Calculated properties

ordered Sn0.5Ge0.5Se in Pmn21, No. 31, neutral Sn_Ge, 32-atom cell; HSE06@PBE; theoretical width of the largest electronic gap close to E_F 1.155 eV; theoretical HOMO-LUMO energy gap ΔE_HL 1.155 eV